{"formula": "Sc2MnGeO6", "sg": "#146", "xc": "PET-OMat-S (machine-learned potential)", "Voigt–Reuss–Hill shear modulus [GPa]": 68.23, "E_VRH [GPa]": 179.1, "C11 [GPa]": 283.5, "C12 [GPa]": 141.6, "C13 [GPa]": 98.04, "C33 [GPa]": 214.8}
{"formula": "BaHTeI", "sg": "#186", "xc": "SevenNet-0 (machine-learned potential)", "Voigt–Reuss–Hill shear modulus [GPa]": 3.71, "E_VRH [GPa]": 9.99, "C11 [GPa]": 23.20, "C12 [GPa]": 17.23, "C13 [GPa]": 8.07, "C33 [GPa]": 8.07}
{"formula": "ordered TiIn0.5Ga0.5", "sg": "#123", "xc": "PET-OMAD-S (machine-learned potential)", "Voigt–Reuss–Hill shear modulus [GPa]": 52.17, "E_VRH [GPa]": 134.9, "C11 [GPa]": 183.8, "C12 [GPa]": 62.53, "C13 [GPa]": 80.98, "C33 [GPa]": 160.4}
{"formula": "Sr3SnS", "sg": "Pm-3m", "xc": "PET-MAD-S 1.6 (machine-learned potential)", "Voigt–Reuss–Hill shear modulus [GPa]": 23.67, "E_VRH [GPa]": 58.28, "C11 [GPa]": 85.05, "C12 [GPa]": 11.66, "C44 [GPa]": 17.52, "VRH Poisson's ratio": 0.231}